* magnesium orthostannate (No. 160): r2SCAN heat of formation -2.44 eV/atom
* Na$_2$GeSe$_2$ (No. 11): r2SCAN magnetic moment per atom 0.00 Bohr magnetons per atom